Simulation summary

1. β-SbO2 (C2/c), (100) surface, 8.7 Å film: rSCAN work function φ 5.4 eV
2. monoclinic In3Ga3S2Se4 (#8): PBE0@PBE theoretical electronic band gap 1.8 eV
3. L12 FePd3, (111) surface plane, film 8.8 angstroms in thickness: PET-OMat-S (machine-learned potential) γ_surf 1.4 J/m^2
4. rhombohedral InScZnO4 (#160), neutral Sc-on-Zn antisite (Sc_Zn), 28-site supercell, all Δμ = 0 relative to the elemental phases: DFT-r2SCAN formation enthalpy -3.8 eV
5. W3MoS7Te (Cm): DFT (LDA) theoretical electronic band gap 0.9 eV
6. rhombohedral YSc6N7 (#166): MACE-MPA-0 (machine-learned potential) VRH shear modulus G 153.5 GPa, E_Hill 360.0 GPa, c11 389.2 GPa, c12 82.34 GPa, c13 73.85 GPa, c33 410.3 GPa
7. orthorhombic ordered Hf0.25Ti0.75Si2 (#21): DFT-PBE volumetric mass density 5.140 g/cc, mean nearest-neighbour distance 2.557 Å, a 8.372 Å, b 8.663 Å, lattice constant c 4.871 Å, mean nearest-neighbour (NN) distance of titanium for a coordination number of 10 2.706 Å
8. Hg2SeTe (Pmc21), (110) surface, 7.8 Å film: PBE+D3(BJ) γ_surf 0.2 J/m^2
9. rhombohedral ordered Sn0.2Ge0.8S0.2Te0.8 (#160), (11-20) surface plane, film 8.4 angstroms in thickness: DFT-PBE IP 4.8 eV
10. BiTeI (P3m1), sheet, 3 layers: PBE+D3(BJ) (remark: doubtful) CBM depth below vacuum 3.8 eV
11. fcc titanium: rSCAN average DOS within approximately ±0.2 eV of the Fermi level 1.580 states/eV per atom, average electron speed at the Fermi level 3.492 10⁵ m/s
12. Ta3SiC4 (P-43m), Ga substituting for Ta, 16.7% Ga: DFT-PBEsol a 4.690 Å, average nearest-neighbor distance at the 4-coordinate dopant site 2.062 Å, change in cell volume per atom -0.939 %
13. rock-salt strontium sulfide, (110) surface plane, film 12.7 angstroms in thickness: DFT-PBEsol IP 4.1 eV
14. GeSb2Se4 (R3m), S substituting for Se (next to 6 Sb), 1 in 16: rev-vdW-DF2 (remark: doubtful) substitution energy -0.2 eV
15. NaBH4 (P42/nmc), (001) surface, 14.5 Å film: DFT-PBEsol CBM depth below vacuum 0.9 eV
16. Zn2SO (P4/mmm): revPBE (remark: doubtful: the gap is so narrow that the bands may be inverted) directionally averaged hole effective mass (harmonic mean) 0.481 m_0